Calculated properties

According to HSE06, a Zr atom (bonded to 5 O at 2.05 to 2.14 Å; 2.5 Å from the defect's centre; 0.9 Å into the amorphous ZrO2 from the interface) at an O vacancy (charge -1; spin moment 1 μB; 1.9 Å into the amorphous ZrO2 from the interface) in a stack of a-ZrO2/a-Al2O3 stack (remark: one small model of the interface) has an IAO partial charge on Zr in the ground state of 1.20 e.